First-principles data

Formula; Symmetry; System; Theory; Remark; E_form [eV]
Ti2V8GeSi5; P1; point defect Ti_V× (site 4 of 4), supercell size: 32 atoms, reference: pure elements; PET-OMat-S (machine-learned potential); -; -0.3
V2NbMoTe8; Pmm2; neutral vanadium self-interstitial, supercell size: 24 atoms, reference: pure elements; r²SCAN+rVV10; doubtful; -0.2